{"formula": "monoclinic hafnium oxide", "case": "complex formed by a tungsten dopant on a hafnium site and a lanthanum dopant on a hafnium site, charge -1, spin 1, about C1 symmetry, nucleus: W with 7 O at 1.97 to 2.21 Å, part of the defect and with the most spin", "xc": "HSE06", "remark": "transition-metal guests' couplings missed their lab check; much of the isotropic part may be the PAW potential's error; the PAW potential made test molecules' isotropic parts too large; the orbital term is left out, and may be large; the isotropic part lacks core polarization; in a test radical the isotropic part was over 25% off the all-electron value", "¹⁸³W hyperfine tensor principal value of smallest magnitude [MHz]": -159, "intermediate-magnitude principal value of A(¹⁸³W) [MHz]": -178, "¹⁸³W hyperfine coupling Azz (principal component with the largest absolute value) [MHz]": -198}